Formula	Symmetry	System	Theory	DOS near EF (about ±0.2 eV) [states/eV per atom]
PtNiAl3	P3m1	+1.6% uniaxial strain along [1-100]	r2SCAN	0.198